Computed values

At the GGA-PBE level, TiVC (space group P3m1) shows a N(E) within ~0.2 eV of EF of 1.146 states/eV per atom and a ⟨vF⟩ of 2.086 10⁵ m/s.
According to CHGNet 0.3.0 (machine-learned potential), Sn3SSe2 (space group P-3m1) has a lowest optical phonon frequency at Γ (imaginary shown as negative) of 28.44 cm⁻¹.
At the GGA-PBEsol level, Al2NP (space group R3m) (-2.4% biaxial strain in the (0001) plane) shows a lowest optical phonon frequency at Γ (imaginary shown as negative) of 144.4 cm⁻¹.
At the SCAN level, AuCuSn2 (space group Pnnm) (remark: doubtful: it includes the strain energy of another functional's geometry) shows a formation enthalpy of -0.11 eV atom⁻¹.
According to HSE, a 2D sheet of WSe2 has a calculated smallest valence-to-conduction band gap at the same k-point of 2.011 eV.
At the PBE+D3 level, rhombohedral CsGeCl3 (space group R3m) shows a hole conductivity effective mass (directional harmonic mean) of 0.219 m0.
According to r²SCAN, NaCl-type ScBi (-0.5% uniaxial strain parallel to [111]) has a N(E) within ~0.2 eV of EF of 0.153 states/eV per atom, a ⟨vF⟩ of 6.317 10⁵ m/s, an energy difference ΔE with respect to the unstrained lattice of -0.008 meV atom⁻¹ and a σ (uniaxial, tension positive) of -0.317 GPa.
According to GGA-PBE, TaWN2 (space group Imm2) has a lattice parameter a of 2.924 Å, a cell length b of 5.777 Å, a lattice parameter c of 5.041 Å, a crystal density of 15.32 g/cm^3, an avg. NN distance rNN of 2.206 Å and a shortest W nearest-neighbour distance of 2.204 Å.